With TM, we obtain for Ti2V3Mo in R-3m a D(E) averaged from about 0.2 eV below to about 0.2 eV above E_F of 1.668 states/eV per atom.
Calculations on In2B2NAs3 in Amm2 (at 6 GPa) with HSEsol (remark: doubtful) yield a D(E) averaged from about 0.2 eV below to about 0.2 eV above E_F of 0.248 states/eV per atom.
With PBEsol, we obtain for Mg2Fe3Al in R-3m a D(E) averaged from about 0.2 eV below to about 0.2 eV above E_F of 0.970 states/eV per atom, a spin polarization near the Fermi level of -42.38 %, a largest local spin magnetic moment μ_spin of 1.983 Bohr magnetons, a MAE (positive for easy axis) of -0.266 meV atom⁻¹, a K_u of -3.029 MJ/m³ and an orbital moment of the most magnetic element of 0.048 Bohr magnetons.
With r2SCAN, we obtain for Hf4TiMo in Amm2 (under an applied pressure of 4 GPa) a D(E) averaged from about 0.2 eV below to about 0.2 eV above E_F of 1.050 states/eV per atom.
Calculations on HfRh4Cu2Si in P4/mmm with PBEsol yield a D(E) averaged from about 0.2 eV below to about 0.2 eV above E_F of 0.574 states/eV per atom, an isotropic shear modulus μ (Hill approximation) of 76.63 GPa, a Hill Young's modulus E_H of 206.7 GPa, an elastic modulus C11 of 334.1 GPa, an elastic modulus C12 of 135.1 GPa and an elastic modulus C13 of 212.0 GPa.
Calculations on B2 TiIr (under an applied pressure of 12 GPa) with v2-sregTM yield a D(E) averaged from about 0.2 eV below to about 0.2 eV above E_F of 1.670 states/eV per atom.
With r2SCAN, we obtain for Hf2PtGe in P2_1/m (in the unit cell of Hf2CoGe) a D(E) averaged from about 0.2 eV below to about 0.2 eV above E_F of 0.528 states/eV per atom.
With MVS, we obtain for ZrSi2 in Cmcm (+2% biaxial strain in the (010) plane) a D(E) averaged from about 0.2 eV below to about 0.2 eV above E_F of 0.210 states/eV per atom.
Calculations on Fe7Al in Fm-3m with OFR2 yield a D(E) averaged from about 0.2 eV below to about 0.2 eV above E_F of 0.841 states/eV per atom, a spin polarization near the Fermi level of -53.10 % and a largest local spin magnetic moment μ_spin of 2.579 Bohr magnetons.
With LAK, we obtain for Mg2Sc2Co in I4/mmm (remark: doubtful: it relaxed to a cell whose proportions differ from the given one's by over 8%) a D(E) averaged from about 0.2 eV below to about 0.2 eV above E_F of 0.297 states/eV per atom, a spin polarization near the Fermi level of 46.73 % and a largest local spin magnetic moment μ_spin of 1.690 Bohr magnetons.
Calculations on FeNi4Zn2Sn in P4/mmm (in the unit cell of FeIr4Zn2Sn) with HSE06 yield a D(E) averaged from about 0.2 eV below to about 0.2 eV above E_F of 0.313 states/eV per atom, a spin polarization near the Fermi level of -18.77 % and a largest local spin magnetic moment μ_spin of 3.367 Bohr magnetons.
Calculations on La2Ni4GeSb3 in P-4m2 with PBEsol (remark: doubtful) yield a D(E) averaged from about 0.2 eV below to about 0.2 eV above E_F of 0.470 states/eV per atom.